## layered hexagonal (held flat) GaN with Lu on 16.7% of the cation sites, clamped to the wurtzite phase's (0001) plane at +3% biaxial strain, one quasi-random Ga40Lu8N48 cell
HSE06 on r²SCAN+rVV10 geometries results
remark: not checked against measurements
highest filled level relative to the wurtzite film's (aligned at the anions): 0.51 eV
lowest empty level relative to the wurtzite film's (aligned at the anions): 0.24 eV

## bare RuAl(110), surface Al atom (bonded to 6 Ru and 3 Al, and to C and S of the adsorbate; 0.2 Å below the adsorbate-free surface's top heavy atom) beside reacted thiophene (rearranged), coverage 1.00 per nm²
r²SCAN ΔSCF on r²SCAN+rVV10 geometries results
remark: its lab check passed, but had no case like this; other products may be lower
core-level Al 2p3/2 binding-energy shift (relative to the substrate's own line): 0.57 eV
initial-state part of the Al 2p3/2 shift (relative to the substrate's own line): 0.54 eV
final-state (screening) part of the Al 2p3/2 shift (relative to the substrate's own line): 0.03 eV

## an isolated pair of neutral Al and Ar atoms, lowest electronic state found, spin-unrestricted
scalar-relativistic r²SCAN results
expectation value of S² (2.6 Å apart): 0.76
expectation value of S² (2.8 Å apart): 0.76
expectation value of S² (3 Å apart): 0.76
expectation value of S² (3.25 Å apart): 0.76

## one absorbed water molecule (undissociated or split into a hydroxyl pair) in amorphous InGaZnO4 at a reduced mass density of 5.53 g/cm³, mean over sites beside voids
r2SCAN results
remark: a learned potential made the glass; not checked against measurements, and a related check on crystals missed
energy as two hydroxyls less that as the whole molecule: -0.40 eV

## reaction RhO(MeCp)* → RhO* + (MeCp)* on Rh(111)
harmonic transition-state theory on optB88-vdW//rev-vdW-DF2 results
remark: the same calculation in rev-vdW-DF2 missed its lab check on barriers; close to its periodic image, so may depend on the cell's size; DFT didn't follow the whole path
log10 of the forward rate constant in s⁻¹ (200 °C): 4.3
log10 of the forward rate constant in s⁻¹ (300 °C): 5.6
log10 of the forward rate constant in s⁻¹ (400 °C): 6.5
log10 of the backward rate constant in s⁻¹ (300 °C, per site at unit coverages): 8.1

## SiBr4 adsorbed on Si-terminated ZrSi2(021) (axes c < a < b)
RPBE//rev-vdW-DF2 results
remark: the same calculation in rev-vdW-DF2 missed its lab check
adsorption energy (negative if bound): 0.37 eV
formation energy (against HBr(g), SiH4(g) and H2(g)): -2.27 eV

## thermal ALD of CoAl on Al/Co-terminated CoAl(110) from Co(EtCp)2, then Al(CH3CH(CH2)CH3)3, doses: 10 Pa for 2 s then 100 Pa for 10 s, with 5 s purges
a mean-field microkinetic model on optB88-vdW//rev-vdW-DF2 (worse than guessing on published processes) results
remark: this model missed its lab check; the model has no sink for the precursor's carbon, so any that stays limits growth; no growth of CoAl, with solid C favoured; that may be false, as this functional puts deposition too far uphill
net Al growth per cycle (400 °C): 0.00 atoms/nm²
net Co growth per cycle (400 °C): 0.00 atoms/nm²

## wurtzite GaN doped with 33.3% In on the cation sites, (0001) film at +2% biaxial strain, one quasi-random Ga32In16N48 cell, uniform polarization reversal through the layered hexagonal structure
r²SCAN+rVV10 results
remark: not checked against measurements
switching barrier: 424.5 meV per formula unit
energy of the reversed state relative to the start, with the dopants left in place: 0.2 meV per formula unit
spontaneous polarization (half the charge switched along c): 116.2 μC/cm²

## Mo atom inserted into amorphous Zr2Al2O7, charge 0, mean over cells' lowest sites
r2SCAN results
remark: this method missed its lab check; a learned potential made the glass
distance from Mo to its nearest atom: 2.10 Å

## Sr-substituted polar orthorhombic ZrO2 with Sr on 3.12% of cation sites and 1.56% of the O sites vacant to compensate it, (111) film at -3% biaxial strain, one quasi-random Zr31SrO63 cell, single domain, axis 1 the long one and 3 along the polarization as counted from fluorite
r²SCAN+rVV10 results
remark: not checked against measurements
piezoelectric constant d33,f of a clamped film (along its normal): -6.22 pm/V

## La-substituted polar orthorhombic Hf0.5Zr0.5O2 with La on 6.25% of cation sites and 1.56% of the O sites vacant to compensate it, (001) film at -3% biaxial strain, one quasi-random Hf15Zr15La2O63 cell
HSE06 on r²SCAN+rVV10 geometries results
remark: not checked against measurements
calculated band gap (counting any defect levels): 5.3 eV

## coherent epitaxial Au layer on the clean TiN(111) surface with Ti as the outermost substrate layer
rev-vdW-DF2 results
remark: the same calculation in r2SCAN+rVV10 missed its lab check on wetting; the slab's magnetism may be an artefact
energy per atom to add monolayer 1 from the unstrained bulk metal (negative if it wets): -1.03 eV
energy per atom to add monolayer 2 from the unstrained bulk metal: -0.09 eV
energy per atom to add monolayer 3 from the unstrained bulk metal: 0.09 eV
change in surface energy from the first monolayer, against the bulk metal: -2.13 J/m²
binding energy per atom of the first monolayer against free atoms (positive if bound): 4.40 eV